Simulation summary

amorphous phase of InGaZnO4 (3 K/ps quench), O atom (bonded to 2 In and 2 Ga; 3.04 Å from the defect) at interstitial H (charge -1; as H on metal; nearest metals Ga at 1.6 Å, Zn at 1.8 Å, Zn at 2.5 Å, Ga at 2.6 Å and Zn at 2.7 Å) | HSE06 on r2SCAN geometries (remark: such values missed their lab check; a learned potential made the glass; usually not the lowest form at this charge; the sign means little, as η is near 1) | nuclear quadrupole coupling constant C_Q of ¹⁷O -4.58 MHz